Computed values

compound & system & method & remark & segregation energy from the film's middle (negative if favorable) [eV per Ta] \\
\hline
substrate-free ZrO2 film 6 cation layers thick, cut parallel to the (001) plane of the monoclinic P21/c crystal & 2×1 in-plane supercell, bare slab, 1 Ta replacing Zr plus 1 N replacing O in a 54 Å² cell, dopants in the topmost cation layer & r2SCAN on r2SCAN+rVV10 geometries & the same calculation in r2SCAN+rVV10 missed its lab check & -0.670 \\